Simulation summary

With PBE, we obtain for FeNiBaF7 (Imma) a formation energy from the elements of -2.56 eV per atom.